First-principles data

According to r²SCAN+rVV10, an I atom (in a molecule with no bond to the surface; bonded to Hf; one of 4 alike) of intact adsorbed HfI4 on Ru(0001) fully covered with fcc-site H (at a coverage of 0.99/nm²) has an I-Hf bond distance of 2.67 Å and a perpendicular height above the outermost heavy atom of the adsorbate-free substrate of 4.1 Å.